Simulation summary

monoclinic HfZrC [C2/m, #12] by r2SCAN => formation energy per atom -0.72 eV/atom
orthorhombic Hf$_{3}$Se [Cmcm, #63] by r2SCAN => formation energy per atom -0.64 eV/atom
monoclinic LaZn$_{11}$Ga [C2/m, #12] by r2SCAN => formation energy per atom -0.20 eV/atom
tetragonal Li$_{6}$CuCl$_{8}$ [I4/mmm, #139] by r2SCAN => formation energy per atom -1.79 eV/atom